Computed values

When TiC3O8 (space group C2) is calculated with r²SCAN, the mean distance from the Ti site to its 4 nearest neighbours is 1.876 Å.
We ran PBEsol on GeTi₂O₆ (space group C2, no. 5) and found that its mean distance from the Ti site to its 4 nearest neighbours is 1.812 Å.